Al4CuAg2Ir in No. 156 was studied in PET-MAD-S 1.6 (machine-learned potential) (remark: without LO-TO splitting), where its highest Γ-point phonon frequency equals 367 cm^-1. SnHg3SeTe3 in No. 123 was studied in DFT-HSE06 (remark: without LO-TO splitting), where its highest Γ-point phonon frequency equals 137 cm^-1. Ga6N2P2SbAs in No. 1 was studied in PET-MAD-S 1.6 (machine-learned potential) (remark: without LO-TO splitting), where its highest Γ-point phonon frequency equals 582 cm^-1. Within DFT-HSE06, MoTa3 in No. 71 (remark: without LO-TO splitting) is found to have a highest Γ-point phonon frequency of 218 cm^-1. Within HISS+SOC, Cs2SrF4 in I4/mmm (-1% biaxial strain in the (001) plane) (remark: without LO-TO splitting) is found to have a highest Γ-point phonon frequency of 388 cm^-1. Within DFT-HSE06, PtWZr6 in No. 139 (on the lattice of Nb6WPt) (remark: without LO-TO splitting) is found to have a highest Γ-point phonon frequency of 252 cm^-1. Within DFT-PBEsol, NbHf2Ge in No. 123 (remark: without LO-TO splitting) is found to have a highest Γ-point phonon frequency of 197 cm^-1. Within MEAM (force field), Cu3Pt2 in No. 166 (remark: without LO-TO splitting) is found to have a highest Γ-point phonon frequency of 189 cm^-1. SnZrS2Te2 in No. 156 (-0.75% uniaxial strain along [11-20]) was studied in r²SCAN+D3(BJ) (remark: without LO-TO splitting), where its highest Γ-point phonon frequency equals 304 cm^-1. Within DFT-PBEsol, ZnAu4La in No. 216 (on the lattice of LaPt4Zn) (remark: without LO-TO splitting) is found to have a highest Γ-point phonon frequency of 267 cm^-1. In2S2Se in No. 166 was studied in r²SCAN+D3(BJ) (remark: without LO-TO splitting), where its highest Γ-point phonon frequency equals 289 cm^-1. MgScPt in Cmcm was studied in BEEF-vdW (remark: without LO-TO splitting), where its highest Γ-point phonon frequency equals 369 cm^-1. Hg3CdMgS5 in No. 160 was studied in DFT-r2SCAN (remark: without LO-TO splitting), where its highest Γ-point phonon frequency equals 359 cm^-1. Within DFT-r2SCAN, Cs2CuInCl6 in Fm-3m (remark: without LO-TO splitting) is found to have a highest Γ-point phonon frequency of 255 cm^-1. GaCl in No. 63 was studied in DFT (LDA) (remark: doubtful: it relaxed to a cell whose proportions differ from the given one's by over 8%; without LO-TO splitting), where its highest Γ-point phonon frequency equals 320 cm^-1. Co4Rh in I4/m was studied in DFT-r2SCAN (remark: without LO-TO splitting), where its highest Γ-point phonon frequency equals 245 cm^-1. SnHfSe2Te2 in No. 164 (-3.6% uniaxial strain along [0001]) was studied in rVV10 (remark: without LO-TO splitting), where its highest Γ-point phonon frequency equals 220 cm^-1. CrSi2-type TaGe2 (at 5 GPa) was studied in DFT-r2SCAN (remark: without LO-TO splitting), where its highest Γ-point phonon frequency equals 261 cm^-1. Within SevenNet-0 (machine-learned potential), TaNbSb2O10 in Amm2 (remark: without LO-TO splitting) is found to have a highest Γ-point phonon frequency of 952 cm^-1. TiAg2BeSe4 in No. 121 was studied in r²SCAN+D3(BJ) (remark: without LO-TO splitting), where its highest Γ-point phonon frequency equals 431 cm^-1. Ti2MoGa2 in C2/m was studied in DFT-HSE06 (remark: doubtful: it relaxed to a cell whose proportions differ from the given one's by over 8%; without LO-TO splitting), where its highest Γ-point phonon frequency equals 284 cm^-1. Within DFT-PBEsol, Sn5GeSi3C in No. 8 (-4.5% biaxial strain in the (001) plane) (remark: without LO-TO splitting) is found to have a highest Γ-point phonon frequency of 562 cm^-1. Within DFT-PBEsol, ordered Sn0.5Ge0.2Si0.3 in No. 160 (at 1 GPa) (remark: without LO-TO splitting) is found to have a highest Γ-point phonon frequency of 363 cm^-1. Fe2PtPd in P4/mmm (+2.4% biaxial strain in the (001) plane, other dimensions held) was studied in HISS (remark: doubtful: it relaxed to a cell whose proportions differ from the given one's by over 8%; without LO-TO splitting), where its highest Γ-point phonon frequency equals 201 cm^-1. Ge3Si2 in I41/amd was studied in DFT-r2SCAN (remark: without LO-TO splitting), where its highest Γ-point phonon frequency equals 473 cm^-1. PbSnGe4S2Te4 in No. 8 (+3% biaxial strain in the (001) plane) was studied in DFT-PBEsol (remark: without LO-TO splitting), where its highest Γ-point phonon frequency equals 206 cm^-1. Within DFT-PBEsol, NiCo2Zr2 in No. 71 (remark: without LO-TO splitting) is found to have a highest Γ-point phonon frequency of 281 cm^-1. Within HISS, δ-Al3Ni2 in P-3m1 (-1% uniaxial strain along [11-20]) (remark: without LO-TO splitting) is found to have a highest Γ-point phonon frequency of 383 cm^-1. SnHfO4 in No. 65 (at 6 GPa) was studied in DFT-PBEsol (remark: without LO-TO splitting), where its highest Γ-point phonon frequency equals 795 cm^-1. Within PET-OMAD-S (machine-learned potential), TiTa3C2 in No. 6 (remark: without LO-TO splitting) is found to have a highest Γ-point phonon frequency of 704 cm^-1. InNbTi in No. 107 was studied in DFT-PBEsol (remark: without LO-TO splitting), where its highest Γ-point phonon frequency equals 223 cm^-1. monoclinic Ga2O3 (+2.4% biaxial strain in the (100) plane) was studied in DFT-r2SCAN (remark: without LO-TO splitting), where its highest Γ-point phonon frequency equals 736 cm^-1. As measured, unstrained Ga2O3 (β, C2/m) has a highest zone-centre phonon of 772 cm⁻¹ (298 K, Ag(10), highest Raman-active mode).